TiCoSi (space group P-62m), Ag substituting for Ti, 1 in 9; GGA-PBEsol (remark: doubtful: the average over energy may be far from the value at the Fermi level itself, and can even change the other way); density of electronic states g(E) within roughly 0.4 eV on either side of the Fermi level 0.725 states/eV per atom
CuP2U (space group I4/mmm), arsenic-for-phosphorus substitution (4-fold site), 25% As; HSEsol; density of electronic states g(E) within roughly 0.4 eV on either side of the Fermi level 0.302 states/eV per atom; DOS spin polarization near EF 42.40 %; total spin moment per cell 4.29 Bohr magnetons; largest atomic spin magnetic moment 1.923 Bohr magnetons
Hf2ZrNi (space group P4/mmm); TM; density of electronic states g(E) within roughly 0.4 eV on either side of the Fermi level 0.983 states/eV per atom
Co3PtCu4 (space group P2/m), neutral Cu-on-Pt antisite, 32-atom cell; r²SCAN; density of electronic states g(E) within roughly 0.4 eV on either side of the Fermi level 0.630 states/eV per atom; DOS spin polarization near EF -55.78 %; total spin moment per cell 23.28 Bohr magnetons; largest atomic spin magnetic moment 2.011 Bohr magnetons
Pd7InSb2 (space group I4/mmm), neutral Sb vacancy, 30-atom cell; optB88-vdW; density of electronic states g(E) within roughly 0.4 eV on either side of the Fermi level 0.413 states/eV per atom
NiSb3Zr5 (space group P6_3/mcm), scandium-for-zirconium substitution (8-fold site), 1 in 20; LDA; density of electronic states g(E) within roughly 0.4 eV on either side of the Fermi level 0.696 states/eV per atom
In5GaN5Sb (space group P3m1), neutral N vacancy (site 4 of 5), 36-atom cell; WC; density of electronic states g(E) within roughly 0.4 eV on either side of the Fermi level 0.159 states/eV per atom
GaHf2In4 (space group P4/mbm), neutral gallium vacancy defect, 28-atom cell; LDA; density of electronic states g(E) within roughly 0.4 eV on either side of the Fermi level 0.597 states/eV per atom
hcp silver (space group P6_3/mmc), substitutional copper impurity, 1 in 36; rev-vdW-DF2; density of electronic states g(E) within roughly 0.4 eV on either side of the Fermi level 0.283 states/eV per atom
TiCu3O4 (space group Cm), Zn substituting for Cu (3-fold site), 1 in 9; MS-PBEl (remark: doubtful: the average over energy may be far from the value at the Fermi level itself, and can even change the other way); density of electronic states g(E) within roughly 0.4 eV on either side of the Fermi level 0.322 states/eV per atom
AuLa2Si2Zn (space group P-6m2); r2SCAN+SOC; density of electronic states g(E) within roughly 0.4 eV on either side of the Fermi level 0.609 states/eV per atom
AlB2-type yttrium diboride; TM; density of electronic states g(E) within roughly 0.4 eV on either side of the Fermi level 0.335 states/eV per atom
CrRh3 (space group P-6m2), nickel-for-rhodium substitution (next to 3 Cr and 9 Rh), 1 in 27; HSE06; density of electronic states g(E) within roughly 0.4 eV on either side of the Fermi level 0.722 states/eV per atom
D022 Pd3Ta, vanadium-for-palladium substitution (site 1 of 2), 1 in 27; r²SCAN; density of electronic states g(E) within roughly 0.4 eV on either side of the Fermi level 0.426 states/eV per atom; DOS spin polarization near EF 1.81 %; total spin moment per cell 1.738 Bohr magnetons; largest atomic spin magnetic moment 1.216 Bohr magnetons
Ta5Mo4 (space group P-3m1), Nb substituting for Ta (site 3 of 3), 1 in 20; HSE06; density of electronic states g(E) within roughly 0.4 eV on either side of the Fermi level 0.681 states/eV per atom
double perovskite FeLaNaO6W, zirconium-for-lanthanum substitution, 1 in 4; GGA-PBEsol; density of electronic states g(E) within roughly 0.4 eV on either side of the Fermi level 0.271 states/eV per atom; DOS spin polarization near EF -99.51 %; total spin moment per cell 15 Bohr magnetons; largest atomic spin magnetic moment 3.363 Bohr magnetons
Mo6NbW (space group P4/mmm), manganese-for-tungsten substitution, 1 in 4; r²SCAN; density of electronic states g(E) within roughly 0.4 eV on either side of the Fermi level 0.522 states/eV per atom; DOS spin polarization near EF 10.60 %; largest atomic spin magnetic moment 3.063 Bohr magnetons
copper molybdate-III (space group P-1), fluorine-for-oxygen substitution (next to 1 Cu and 1 Mo), 1 in 16; GGA-PBEsol (remark: not the ground state); density of electronic states g(E) within roughly 0.4 eV on either side of the Fermi level 0.289 states/eV per atom; DOS spin polarization near EF -53.74 %; total spin moment per cell 2.991 Bohr magnetons; largest atomic spin magnetic moment 0.528 Bohr magnetons
AgPt5Si (space group P4/mmm); rMS-RPBEl; density of electronic states g(E) within roughly 0.4 eV on either side of the Fermi level 0.725 states/eV per atom
Na (space group Im-3m); optB86b-vdW (remark: doubtful: the k-mesh, or the interpolation on it, may be too coarse); density of electronic states g(E) within roughly 0.4 eV on either side of the Fermi level 0.535 states/eV per atom
NbSe8Ta2W (space group Pmm2); vdW-DF-cx; density of electronic states g(E) within roughly 0.4 eV on either side of the Fermi level 0.587 states/eV per atom
InO2Sc3 (space group Pmmn); BLYP; density of electronic states g(E) within roughly 0.4 eV on either side of the Fermi level 0.401 states/eV per atom
Au5MnY3 (space group R-3), cadmium-for-gold substitution (8-fold site), 1 in 20; optPBE-vdW; density of electronic states g(E) within roughly 0.4 eV on either side of the Fermi level 0.643 states/eV per atom; DOS spin polarization near EF -11.63 %; total spin moment per cell 15.39 Bohr magnetons; largest atomic spin magnetic moment 3.805 Bohr magnetons
Ag4Mg8Y (space group C2/m); SOGGA; density of electronic states g(E) within roughly 0.4 eV on either side of the Fermi level 0.498 states/eV per atom
AsBa4 (space group Pm-3m); r²SCAN; density of electronic states g(E) within roughly 0.4 eV on either side of the Fermi level 1.030 states/eV per atom
CuIr2Zr (space group P4/mmm), neutral interstitial carbon atom, 32-atom cell; HSE06; density of electronic states g(E) within roughly 0.4 eV on either side of the Fermi level 0.294 states/eV per atom
Al3Zr2 (space group Fdd2), titanium-for-zirconium substitution, 1 in 12; LDA; density of electronic states g(E) within roughly 0.4 eV on either side of the Fermi level 0.610 states/eV per atom
cubic titanium carbide, cadmium-for-titanium substitution, 1 in 16; r²SCAN; density of electronic states g(E) within roughly 0.4 eV on either side of the Fermi level 0.207 states/eV per atom
GeNbPd (space group P-62m), neutral palladium on the germanium site (next to 3 Nb and 6 Pd), 27-atom cell; LDA; density of electronic states g(E) within roughly 0.4 eV on either side of the Fermi level 0.674 states/eV per atom
AuS4V2 (space group Imm2), neutral gold on the sulfur site (3-fold site), 35-atom cell; GGA-PBEsol; density of electronic states g(E) within roughly 0.4 eV on either side of the Fermi level 0.526 states/eV per atom
AuBa2Mg (space group R3m), zinc-for-magnesium substitution, 1 in 7; r²SCAN; density of electronic states g(E) within roughly 0.4 eV on either side of the Fermi level 0.929 states/eV per atom
D022 vanadium trialuminide, calcium-for-vanadium substitution, 1 in 9; GGA-PBEsol; density of electronic states g(E) within roughly 0.4 eV on either side of the Fermi level 0.347 states/eV per atom